First-principles data

r²SCAN gives a Ga atom (bonded to 4 O at 1.83 to 1.90 Å) in InGaZnO4 (amorphous, low density, 5.24 g/cm³) (defect-free, quenched sample 5) (remark: such values missed their lab check; a learned potential made the glass) a nuclear quadrupole coupling constant C_Q of ⁷¹Ga of 11.8 MHz and a ηQ of 0.51.